Simulation summary

α-cristobalite SiO2(101) slab bearing 4.9 single silanols (≡Si-OH) per square nanometer of surface, band of the twist of CH2 bonded to two C (mixed with the bend of CH bonded to two C and Ir; the lower in wavenumber of 2 such; one mode per cell) at the reacting site after the step O-H* + Ir(MeCp)(chd) → O-Ir(chd)* + MeCpH (chd = 1,3-cyclohexadiene), A_cell = 1.6 nm² / r2SCAN+rVV10 (remark: the product may have lower forms) / share of the named motion in the band: 76 %